DFT results

Q: What does ωB97M-V/SMD//B3LYP-D4 with no outer waters give for [Cu(HO2)(H2O2)(O2)(H2O)] in water (square planar, triplet, ligand bound by 2 O and 1 OH, protonated at O ×2 and coordinated O; ligand, in any protonation state: peroxide) (remark: a ligand is largely a radical, so the oxidation state is only formal)?
A: The Wiberg bond order from Cu to the ligand's O is 0.31, the Wiberg bond order from Cu to the ligand's OH is 0.13 and the Wiberg bond order from Cu to water is 0.16.